Computed values

crystal & space group & system & theory & remark & result \\
\hline
Hf$_{6}$CuTe$_{2}$ & - & (10-10) surface slab, about 13 Å thick (on the ordered crystal's own axes) & rev-vdW-DF2 & - & density of states within about 0.2 eV of the Fermi level 1.033 states/eV per atom \\
V5Cr4 & I4/mmm & (110) surface, 18.4 Å film & mBEEF & - & density of states within about 0.2 eV of the Fermi level 0.974 states/eV per atom \\
HfPdSb(010) & Pnma & 6.5 Å film & r2SCAN meta-GGA & - & density of states within about 0.2 eV of the Fermi level 0.431 states/eV per atom \\
Ge$_{5}$Si$_{3}$C$_{2}$(010) & Imm2 & 3.6 Å film & r2SCAN meta-GGA & doubtful & density of states within about 0.2 eV of the Fermi level 0.255 states/eV per atom \\
Sc$_{3}$AgIn$_{2}$(110) & P4/mmm & 9.5 Å film & HSE06 hybrid DFT & doubtful & density of states within about 0.2 eV of the Fermi level 0.666 states/eV per atom \\
Ti6PtTe2 & P-62m & (10-10) surface, 12.5 Å film & r2SCAN meta-GGA & - & density of states within about 0.2 eV of the Fermi level 1.113 states/eV per atom \\
LiZrSe$_{2}$ & - & (11-20) surface slab, about 11 Å thick, with Te for the outermost Se & MGGAC & - & density of states within about 0.2 eV of the Fermi level 0.317 states/eV per atom \\
Ti2Nb3N5 & I4/mmm & (110) surface, 8.6 Å film & r2SCAN meta-GGA & - & density of states within about 0.2 eV of the Fermi level 0.397 states/eV per atom \\
Sc$_{2}$ZrPd$_{3}$ & P4/mmm & - & HSE06 hybrid DFT & - & density of states within about 0.2 eV of the Fermi level 0.676 states/eV per atom \\
Ba$_{2}$PtNi & R3m & - & r2SCAN meta-GGA & - & density of states within about 0.2 eV of the Fermi level 0.587 states/eV per atom; mean Fermi velocity 2.920 10⁵ m/s; spin polarisation near the Fermi level -20.67 %; largest spin moment on one atom 0.359 μB \\
MgZnBi & C2/m & 2D sheet, 3 layers & r²SCAN+D3(BJ) & - & density of states within about 0.2 eV of the Fermi level 0.185 states/eV per atom \\
Mg$_{2}$Pd(100) & I4/mcm & 9.5 Å film & mBEEF & - & density of states within about 0.2 eV of the Fermi level 0.394 states/eV per atom \\
CoAg3Cu2 & C2/m & (100) surface, 12.3 Å film & r2SCAN meta-GGA & - & density of states within about 0.2 eV of the Fermi level 0.357 states/eV per atom; spin polarisation near the Fermi level -25.01 %; largest spin moment on one atom 1.926 μB \\
Pt$_{6}$Ni$_{2}$Al(100) & C2/m & 8.1 Å film & N12 & - & density of states within about 0.2 eV of the Fermi level 1.417 states/eV per atom; spin polarisation near the Fermi level -27.63 %; largest spin moment on one atom 0.608 μB \\
Pt6Cu5Sb & Immm & (001) surface, 17.8 Å film & HSE06 hybrid DFT & - & density of states within about 0.2 eV of the Fermi level 0.319 states/eV per atom \\
V$_{4}$NiGa & Cmmm & - & DFT (PBEsol) & - & density of states within about 0.2 eV of the Fermi level 0.725 states/eV per atom \\
Ca$_{2}$MgPt$_{2}$ & Immm & - & r²SCAN+rVV10+SOC & - & density of states within about 0.2 eV of the Fermi level 0.398 states/eV per atom \\
RhCoNiAl$_{3}$(11-20) & P3m1 & 4.1 Å film & HSE06 hybrid DFT & - & density of states within about 0.2 eV of the Fermi level 0.355 states/eV per atom; spin polarisation near the Fermi level 17.83 %; largest spin moment on one atom 1.689 μB \\
Mg$_{2}$In$_{7}$(10-11) & P-31m & 8.4 Å film & HSEsol & doubtful & density of states within about 0.2 eV of the Fermi level 0.352 states/eV per atom \\
Y3Ag8 & C2/m & (110) surface, 7.6 Å film & HSE06 hybrid DFT & doubtful: the cells may differ in a second way, such as a distortion that only some of them made, so their differences needn't come from the stated change & density of states within about 0.2 eV of the Fermi level 0.488 states/eV per atom \\
VTiSi$_{4}$(110) & F222 & 8.1 Å film & DFT (PBEsol) & - & density of states within about 0.2 eV of the Fermi level 0.645 states/eV per atom \\
Ag$_{3}$Te(10-11) & P6$_{3}$/mmc & 10.6 Å film & DFT (PBEsol) & - & density of states within about 0.2 eV of the Fermi level 0.188 states/eV per atom \\
Sc$_{5}$Al$_{3}$(100) & I4/mmm & 4.3 Å film & r²SCAN+rVV10 & - & density of states within about 0.2 eV of the Fermi level 1.314 states/eV per atom \\
SrIn$_{2}$Bi & Pmmn & - & vdW-DF2 & - & density of states within about 0.2 eV of the Fermi level 0.345 states/eV per atom \\
Ca2MgIn6 & - & (10-10) film, about 11 Å thick (on the ordered crystal's own axes), with Tl for the outermost In & HSE06 hybrid DFT & - & density of states within about 0.2 eV of the Fermi level 0.339 states/eV per atom \\
V$_{4}$ZnC$_{2}$S(11-20) & P-6m2 & 4.5 Å film & DFT (PBEsol) & - & density of states within about 0.2 eV of the Fermi level 0.710 states/eV per atom \\
Ta2Au & Fmmm & - & rev-vdW-DF2 & - & density of states within about 0.2 eV of the Fermi level 0.627 states/eV per atom; mean Fermi velocity 4.974 10⁵ m/s \\
VPd & P4/nmm & (001) surface, 17.8 Å film & BEEF-vdW & - & density of states within about 0.2 eV of the Fermi level 1.392 states/eV per atom \\
CaNiGa$_{2}$(110) & Cmcm & 3.7 Å film & HSE06 hybrid DFT & doubtful & density of states within about 0.2 eV of the Fermi level 0.451 states/eV per atom \\
Sc$_{3}$Ir$_{2}$Ga$_{4}$ & - & (001) surface slab, about 14 Å thick (on the ordered crystal's own axes), with Pb for the outermost Ga & r2SCAN meta-GGA & - & density of states within about 0.2 eV of the Fermi level 0.367 states/eV per atom \\
SiSn(001) & I2$_{1}$3 & 14.3 Å film, hydrogen-capped & DFT-LDA & - & density of states within about 0.2 eV of the Fermi level 0.178 states/eV per atom \\
Ir6Al2B & - & (111) film, about 9 Å thick (on the ordered crystal's own axes), with In for the outermost Al & DFT (PBEsol) & - & density of states within about 0.2 eV of the Fermi level 0.876 states/eV per atom \\